* C diffusion along the Σ9 (111)/(-1-15)[1-10] asymmetric tilt grain boundary in fcc Cu: RPBE (remark: the same calculation in r2SCAN missed its lab check; metastable, as the host can rebuild around the defect) segregation energy relative to the most stable site in bulk Cu (negative = favourable) -0.48 eV